Calculated properties

MACE-MPA-0 (machine-learned potential) gives neutral Si_Ge (site 7 of 7) in Ge7Si5 (Pm, No. 6) (24-atom simulation cell, Si-rich chemical potentials) a ΔE_f of 0.00 eV.
DFT (r2SCAN) gives Fe substituting for Cd in chalcopyrite CdSnAs2 (I-42d) (1 in 8) a total magnetic moment per cell of 3.999 μ_B and a maximum atom-resolved spin moment of 3.325 μ_B.
r2SCAN+SOC predicts that W2VSi6 (I4/mmm, No. 139) has an electronic DOS in a window of about ±0.2 eV centered on the Fermi energy of 0.256 states/eV per atom.
vdW-DF-cx gives neutral V_Mg (13-fold site) in GaIn2Mg6 (P-62m, No. 189) (supercell of 27 atoms) an electronic DOS in a window of about ±0.4 eV centered on the Fermi energy of 0.332 states/eV per atom.
DFT-PBEsol predicts that a neutral In-on-Ti antisite in CuTi4InSe8 (I-4m2) (28-atom cell) has an electronic DOS in a window of about ±0.4 eV centered on the Fermi energy of 0.512 states/eV per atom, a degree of spin polarisation around E_F of 27.84 %, a total magnetic moment per cell of 3.873 μ_B and a maximum atom-resolved spin moment of 0.601 μ_B.
DFT (LDA) predicts that a (11-20) slab of Cu3Ni (P-6m2, No. 187) (5.0 Å thick layer) has a workfunction of 4.48 eV.
r2SCAN+SOC gives Sr2N2I (P-1, No. 2) an electronic DOS in a window of about ±0.4 eV centered on the Fermi energy of 0.403 states/eV per atom.
MS-PBEl gives a (110) slab of In2Ni2Ca (C2/m, No. 12) (11.1 Å thick layer) (remark: doubtful: it includes the strain energy of another functional's geometry) an E_surf of 1.02 J/m^2.